Simulation summary

r2SCAN+rVV10 predicts that the reaction O-H* + Hf(MeCp)2Me2 → O-Hf(MeCp)Me2* + MeCpH (Hf(MeCp)2Me2 = dimethylbis(methylcyclopentadienyl)hafnium) on methylated amorphous SiO$_{2}$ as a model for SiOCH, with 2.8 Si–CH$_{3}$ nm⁻² and 1.4 OH nm⁻² (cell footprint 1.45 nm²) (remark: one patch of a glass that a learned potential made; the slab may have a lower form) has a Bader charge of the reacting O atom at the transition state of -1.50 e, a Bader charge of the reacting H atom at the transition state of 0.45 e and a Bader charge of the reacting Hf atom at the transition state of 2.30 e.
harmonic transition-state theory on rev-vdW-DF2 gives the reaction SiBr3I* → SiBr3* + I* on Si-terminated TiSi(210) (axes b < c < a) (remark: this method missed its lab check on barriers; it probably has a faster way to split; DFT didn't follow the whole path) a log10 of the forward rate constant in s⁻¹ at 200 °C of 11.5, a log10 of the forward rate constant in s⁻¹ at 300 °C of 11.7, a log10 of the forward rate constant in s⁻¹ at 400 °C of 11.9, a 300 °C reverse rate constant per site at unit coverages, log10(k/s⁻¹) of -5.9 and a log10 of the reaction probability per incident gas molecule at 300 °C of 0.0.
RPBE ΔSCF on r2SCAN+rVV10 geometries gives a C atom (in C8H10ORu; bonded to H, 2 C and Ru; one of 5 alike) of reacted RuCpEt(CO)2 (split into C8H10ORu (on Ru) and CO (on Ru)) on clean (0001) surface of ruthenium (surface concentration Γ = 0.99 nm⁻²) (remark: not checked against measurements; other products may be lower; a charge-transfer final state, so the main line may lie higher) a core-level C 1s binding-energy shift (relative to C bonded to H, 2 C and Ru in gaseous RuCpEt(CO)2, after adding the adsorbate-free surface's work function) of -1.09 eV.
r2SCAN+rVV10 predicts that polar orthorhombic (Pca21) HfO$_{2}$ with Mg on 3.12% of the cation sites and compensating vacancies on 1.56% of the O sites (film orientation (111), biaxial strain +2%, one Hf$_{31}$MgO$_{63}$ SQS, switching path: uniform, via tetragonal) (remark: the tetragonal structure is distorted) has a volume per cation at the transition state of 33.65 Å³ and a calculated band gap E$_{g}$ (at the transition state) of 4.69 eV.
HSE06 on r2SCAN geometries gives an O atom (neighbours Zn at 1.99 Å (which has 4 O), Zn at 2.01 Å (5 O), In at 2.08 Å (6 O), Zn at 2.10 Å (5 O); H at 2.04 Å; 2.04 Å from the defect) at interstitial H (charge 0; as H on metal; nearest metals Zn at 1.7 Å, Zn at 1.9 Å, Zn at 2.7 Å, In at 3.0 Å and Zn at 3.1 Å) in amorphous indium gallium zinc oxide with an atomic ratio of In:Ga:Zn = 3:1:2 (remark: a learned potential made the glass; the structure isn't a minimum in HSE06; this form is never the stable one in HSE06) a local s spin magnetization inside the PAW sphere of 0.009 electrons and a p spin population ρ$_{p}$ inside the atom's PAW sphere of 0.103 electrons.
a mean-field microkinetic model on r2SCAN+rVV10//rev-vdW-DF2 (worse than guessing on published processes) predicts that thermal atomic layer deposition of Al$_{3}$Ta from Ta(CH$_{3}$)$_{3}$Cl$_{2}$, followed by Al(CH$_{3}$)$_{3}$ and then H$_{2}$, on the Al-terminated Al$_{3}$Ta(110) surface (doses: 10 Pa for 2 s then 100 Pa for 10 s then 100 Pa for 10 s, with 5 s purges) (remark: this model missed its lab check; growth from the precursor alone may be false; the model has no sink for the precursor's carbon, so any that stays limits growth; saturation is unsure, as dense layers rebuild the surface; no growth of Al3Ta, with solid TaC favoured; that may be false, as this functional puts deposition too far uphill) has a net growth per cycle (GPC) of Al at 100 °C of 0.00 atoms/nm² and a net growth per cycle (GPC) of Ta at 100 °C of 0.00 atoms/nm².
HSE06 (relaxed in HSE06) gives F on O's site in amorphous In-Ga-Zn oxide (In:Ga:Zn = 1:3:6) (at an O site originally bonded to Ga at 1.84 Å, Zn at 1.99 Å, Zn at 2.01 Å, Zn at 2.07 Å, Fermi level at the conduction band minimum, against ½F2 and ½O2) (remark: a learned potential made the glass; not checked against measurements; one site in one model) a charged-state formation energy (q = +1) of -0.56 eV and a charged-state formation energy (q = -1) of 0.46 eV.
a collision-limit estimate on PBE0-D3(BJ) gives the gas-phase reaction Y(mmp)3 → Y(mmp)2 + mmp (mmp: 1-methoxy-2-methyl-2-propoxo) (remark: not checked against measurements; the functionals disagree widely) a log10 of the upper limit to the high-pressure-limit rate constant (s⁻¹) at 200 °C of -36.0, a log10 of the upper limit to the high-pressure-limit rate constant (s⁻¹) at 300 °C of -26.0 and a log10 of the upper limit to the high-pressure-limit rate constant (s⁻¹) at 400 °C of -19.0.
r2SCAN + Boltzmann transport with a constant relaxation time gives HfTe$_{3}$ (P2$_{1}$/m) (r2SCAN-optimized geometry with lattice parameters b < a < c) (remark: this method missed its lab check on Hall coefficients for a constant mean free path; without dispersion, so weakly bound layers or chains may lie too far apart; so anisotropic that a polycrystal's value can lie far from the mean; numerically unsure, as it hardly conducts in one direction) a directionally averaged low-field Hall coefficient R$_{0}$ at T = 295 K of -8.37 ×10⁻¹⁰ m³/C.
LAK on r2SCAN geometries gives an O atom (bonded to 2 In and 1 Ga; 3.71 Å from the defect) at interstitial H (charge +1; as a hydroxyl; nearest metals Zn at 2.4 Å, In at 2.7 Å, Zn at 2.9 Å, Ga at 3.0 Å and Zn at 3.0 Å) in a-InGaZnO$_{4}$ cooled at a rate of 3 × 10¹² K/s (remark: such values missed their lab check; a learned potential made the glass; includes a lasting rearrangement of the glass) an oxygen-17 quadrupolar coupling C_Q of 4.58 MHz.
LAK on r2SCAN geometries predicts that a Ga atom (with a share of the trapped electrons; neighbours O at 1.86, 1.89 and 1.97 Å; nearest metal Zn at 2.35 Å; 3.22 Å from the defect) at an O vacancy holding one H (charge -1; as H on metal; the missing O was bonded to 2 Ga and 1 Zn; nearest metals Zn at 1.6 Å, Ga at 1.8 Å, Zn at 3.0 Å, Ga at 3.2 Å and Zn at 3.3 Å) in amorphous Ga-Zn-O with Ga:Zn = 1:2 (remark: such values missed their lab check; a learned potential made the glass; metals trap two of the electrons, and in HSE06 such forms are almost never as stable as charge +1) has a C_Q(⁷¹Ga) of 25.9 MHz and an EFG asymmetry parameter η of 0.71.
DFT-r2SCAN gives CSL Σ3 asymmetric tilt grain boundary (441)/(225), common axis [1$\bar{1}$0], in fcc rhodium (remark: this method missed its lab check) a GB energy of 0.733 J/m2 and a ΔV/A of 0.16 Å.
DFT-r2SCAN predicts that oxygen at the nitrogen position (ON) in BN (F$\bar{4}$3m) (defect charge of +1) has an isotropic on-site force constant of O of 22.7 eV/Å².
LAK on r2SCAN geometries gives a Zn atom (bonded to 4 O and 1 H; to 4 O without the defect; 1.72 Å from the defect) at interstitial H (charge -1; as H on metal; nearest metals Zn at 1.7 Å, Zn at 1.7 Å, In at 2.6 Å, Zn at 2.8 Å and Zn at 3.0 Å) in amorphous In-Zn-O with In:Zn = 1:3 (remark: such values missed their lab check; a learned potential made the glass; usually not the lowest form at this charge; includes a lasting rearrangement of the glass) a ⁶⁷Zn NMR quadrupolar coupling parameter C_Q of -10.4 MHz.
ωB97M-V with measured sublimation enthalpies gives the reaction MoH2Cp2(g) + 2 NH3(g) → Mo(s) + 4 C2H4(g) + 2 HCN(g) (remark: this method missed its lab check) a ΔH$_{r}$ at 298 K of 2.92 eV.
r2SCAN on HSE06 geometries gives interstitial Ti in β-Si3N4 (P63/m) (charge 0, spin 1, about Ci symmetry, nucleus: Ti with 6 N at 2.44 to 2.46 Å and 6 Si at 2.71 to 2.81 Å, part of the defect and with the most spin) (remark: transition-metal guests' couplings missed their lab check; this charge is never the stable one; much of the isotropic part may be the PAW potential's error; the orbital term is left out, and may be large; in a test radical the isotropic part was over 25% off the all-electron value) a ⁴⁷Ti Fermi contact term a$_{iso}$ of -35.4 MHz.
r2SCAN+rVV10 predicts that a hexagonal wurtzite AlN(0001) slab between the N-terminated (111) surfaces of two TiN electrodes shorted together (MFM stack with abrupt interfaces, single-domain FE of 8 cation layers, rock-salt-phase TiN strained to the FE lattice) (remark: not checked against measurements) has a principal strain ε$_{min}$ of the electrode constrained to the film lattice (negative if compressive) of 3.9 % and an electrode ε$_{1}$ (higher principal value, matched to film, tensile +) of 3.9 %.
DFT-PBEsol gives SrAu$_{3}$In$_{3}$ (Pmmn) (relaxed using the r2SCAN functional, a the shortest axis and c the longest) a G/A (ballistic) across (001) of 0.359 ×10¹⁵ S/m², a G/A (ballistic) across (100) of 0.489 ×10¹⁵ S/m², a G/A (ballistic) across (010) of 0.414 ×10¹⁵ S/m², a G/A (ballistic) across (110) of 0.471 ×10¹⁵ S/m², a G/A (ballistic) across (101) of 0.468 ×10¹⁵ S/m² and a G/A (ballistic) across (011) of 0.394 ×10¹⁵ S/m².
RPBE-D3//r2SCAN+rVV10 predicts that atomic O adsorbed on fluorinated bixbyite Y2O3(111), with 3.1 bridging F per nm² (coverage 0.52 per nm²) (remark: not checked against measurements) has an adsorbate binding energy E$_{b}$ (more negative = stronger binding) of -2.75 eV and an energy of adsorption from half an isolated O$_{2}$ molecule of 0.14 eV.
DFT-r2SCAN predicts that Sn on Hf's site in monoclinic HfO2 (P21/c) (net spin 1 μB at charge -1 and 0 μB at charge -2) (remark: one charge is never the lowest (negative U); the host also self-traps holes; such energies were too low in their lab check) has a vertical transition energy for radiative hole capture, initial charge state -2 of 2.53 eV.
transition-state theory on r2SCAN+rVV10 predicts that HfCl4 adsorbed on a full inhibitor layer of acetic acid (bound by AcOH → C2H3O2* + ½ H2; 7.4 per nm²) on bare tungsten(110) (cell footprint 1.48 nm²) (remark: not checked against measurements; with estimated vibrations) has a molecular desorption activation energy from the local Arrhenius slope at 250 °C of 0.97 eV, a log10 of the pre-exponential factor for molecular desorption in s⁻¹ at 250 °C of 18.3, a log10 of the rate coefficient for molecular desorption in s⁻¹ at 150 °C of 6.8, a log10 of the rate coefficient for molecular desorption in s⁻¹ at 250 °C of 9.0 and a log10 of the rate coefficient for molecular desorption in s⁻¹ at 350 °C of 10.5.
DFT-r2SCAN predicts that zinc-blende SiC (3C, F-43m) with 6.25% Sb substitution on the Si sublattice (3.0×10²¹ dopants/cm³) (periodically repeated neutral dopants, lattice constants fixed at the undoped r2SCAN values, no SOC) (remark: the same calculation in HSE06 missed its lab check) has a Fermi level with the valence band maximum set to zero of 2.624 eV, an optical effective mass of electrons m*$_{opt}$ of 0.418 m_e and an unscreened free-carrier plasma energy of 3.16 eV.
HISS predicts that oxygen vacancy near the a-Al$_{2}$O$_{3}$/a-InGaZn$_{4}$O$_{7}$ interface (site in the amorphous Al$_{2}$O$_{3}$ film, 5.1 Å off interface 2, CN = 3 (Al)) (remark: one site in one model; one charge is only metastable; a lower structure may be missing; the same calculation in HSE06 missed its lab check) has an ε(+2/+1) − E$_{VBM}$, a-InGaZn$_{4}$O$_{7}$ of 5.21 eV and an ε(+2/0) − E$_{VBM}$, a-InGaZn$_{4}$O$_{7}$ of 4.67 eV.
DD-PBE0 on HSE06 geometries gives lithium at the gallium position (LiGa) in wurtzite GaN (P6$_{3}$mc) (charge 0, spin 1, about Cs symmetry, nucleus: N with 3 Ga at 1.89 to 1.91 Å and 1 Li at 1.91 Å, 3.4 Å from the atom with the most spin, mean of 2 alike) a ¹⁴N isotropic hyperfine coupling constant of 2.40 MHz, an axial part b of the ¹⁴N hyperfine interaction (A∥ = a$_{iso}$ + 2b) of 1.61 MHz, an e²Qq/h (¹⁴N) of -1.74 MHz and a spin-up minus spin-down electron count in the atom's Voronoi cell of 0.072 electrons.